Crystal, Case, Theory, Remark, "O 1s binding energy shift without final-state effects, relative to the O average in the defect-free film [eV]", "Initial-state contribution to the O 1s binding energy shift, referenced to the same atom with no defect present [eV]"
low-density amorphous structure of InGaZnO₄ at 5.24 grams per cubic centimetre, "O atom (bonded to 2 Ga and 1 Zn; to 2 Ga and 2 Zn without the defect; 2.70 Å from the defect) at an O vacancy holding two H (charge 0; as two H on metals; the missing O was bonded to 2 Ga and 1 Zn; nearest metals Ga at 1.7 Å, Ga at 1.9 Å, Zn at 3.4 Å, In at 3.9 Å and Ga at 4.1 Å)", r2SCAN, not checked against measurements; a learned potential made the glass; with the core hole its sign may differ, 0.36, 0.01